crystal; method; remark; reaction energy for separately adsorbed reactants and products [eV]
O-transfer step from adsorbed CH₂C(O)CHC(O)O to the Pt(111) surface, CH₂C(O)CHC(O)O* → CH₂C(O)CHCO* + O*; r2SCAN+rVV10//rev-vdW-DF2; not checked against measurements; 0.05